Calculated properties

Cu1 I1 P4 Se3 [No. 64] / r2SCAN+rVV10 shifted to the HSE06 gap / index of refraction along a at a wavelength of 589 nm: 2.83 / n<sub>b</sub>(589 nm): 3.25 / c-axis refractive index at 589 nm: 2.82
H8 Li1 Na3 Zn2 [No. 164] / r2SCAN shifted to the HSE06 gap / real part of the refractive index at 589 nm with the electric field perpendicular to c: 1.88 / c-axis refractive index at 589 nm: 1.86
Ce2 F4 S1 [No. 166] / r2SCAN+U shifted to the HSE06 gap / real part of the refractive index at 589 nm with the electric field perpendicular to c: 1.90 / c-axis refractive index at 589 nm: 1.89
Ca5 N6 Si2 [No. 12] / r2SCAN shifted to the HSE06 gap / refractive index at 589 nm at 17° to the c axis: 2.15 / real part of the refractive index at 589 nm with the electric field 27° off the a axis: 2.19 / n<sub>b</sub>(589 nm): 2.22
Al2 Ga1 Te3 [No. 12] / r2SCAN+rVV10 shifted to the HSE06 gap / real part of the refractive index at 589 nm with the electric field 32° off the a axis: 3.03 / n<sub>b</sub>(589 nm): 3.17 / refractive index at 589 nm at 50° to the c axis: 3.30
Nd3 O7 Ta1 [No. 20] / r2SCAN shifted to the HSE06 gap / index of refraction along a at a wavelength of 589 nm: 2.07 / n<sub>b</sub>(589 nm): 2.07 / c-axis refractive index at 589 nm: 2.03
RbY(SeO4)2 [P-3] / r2SCAN shifted to the HSE06 gap / real part of the refractive index at 589 nm with the electric field perpendicular to c: 1.62 / c-axis refractive index at 589 nm: 1.65
C11H13NO [P21] / r2SCAN+rVV10 shifted to the HSE06 gap / n<sub>b</sub>(589 nm): 1.65 / refractive index at 589 nm at 26° to the c axis: 1.76 / real part of the refractive index at 589 nm with the electric field 43° off the a axis: 1.88